First-principles data

- Al3IrTa2 (P6_3/mmc), pressure: 4 GPa: AM05 average DOS within approximately ±0.4 eV of the Fermi level 0.514 states/eV per atom
- Hf4Se7Te (P3m1), (0001)-plane biaxial strain: -3%: vdW-DF-cx average DOS within approximately ±0.4 eV of the Fermi level 0.179 states/eV per atom
- C2H4Sb4 (P2_1/c), (010)-plane biaxial strain: -2%: optB88-vdW average DOS within approximately ±0.4 eV of the Fermi level 0.148 states/eV per atom
- TaWSSe3 (P-3m1), at 8 GPa: DFT (LDA) average DOS within approximately ±0.4 eV of the Fermi level 0.376 states/eV per atom
- cubic PdSe2, pressure: 6 GPa: DFT-HSE06 average DOS within approximately ±0.4 eV of the Fermi level 0.450 states/eV per atom
- CoGe2 (Cmce), (100)-plane biaxial strain: +3%: DFT-r2SCAN average DOS within approximately ±0.4 eV of the Fermi level 0.448 states/eV per atom, ΔE vs. the undeformed cell 19.99 meV atom⁻¹, average in-plane stress (tensile positive) 7.287 GPa
- V5Zr4 (I4/mmm), nonmagnetic calculation: DFT-HSE06 average DOS within approximately ±0.4 eV of the Fermi level 1.100 states/eV per atom
- Co6TaHf2Sc3 (Cmmm), in the Sc3Hf2TaIr6 lattice: DFT-HSE06 average DOS within approximately ±0.4 eV of the Fermi level 0.366 states/eV per atom, spin polarisation near the Fermi level 31.26 %, highest spin magnetic moment among all atomic sites 1.679 μ_B